First-principles data

* Bi4Se3S3 (Pmc21), Se_{Bi}, on the 2b lattice site at 0.5, 0.21, 0.65: r2SCAN+rVV10 with HSE06 band edges (+1/-1) charge transition level above the VBM 1.03 eV, (+1/-1) charge transition level below the CBM 0.65 eV
* Ca5Bi3F (I4/mcm), O_{F}: r2SCAN+rVV10 with HSE06 band edges acceptor ionization energy (0/-1) 0.01 eV, (0/-1) charge transition level below the CBM 0.42 eV